Calculated properties

## C₁₅H₁₅NO (P2₁)
r²SCAN+rVV10 results
ΔEf: -0.05 eV atom⁻¹

## Eu₆H₂₆Mg₇ (C2/m)
DFT-r2SCAN results
ΔEf: -0.46 eV atom⁻¹

## CaCo₂Ga (Pmma)
DFT-r2SCAN results
ΔEf: -0.20 eV atom⁻¹

## ClF₃KSb (Pbca)
DFT-r2SCAN results
ΔEf: -2.44 eV atom⁻¹